Computed values

TiC on 2.1 nm HfO2 and 0.5 nm SiO2, cap plane with 2 Ta, oxygen plane with 3 vacant, contact plane with 4 vacant, second plane with 2 N / LDA / gate-source threshold voltage 0.335 V / log₁₀ of the gate dielectric leakage -4.24 A/cm² / sheet carrier concentration in the channel 6.20 10¹²/cm² / effective work function (EWF) 4.53 eV / work of separation 11.6 J/m²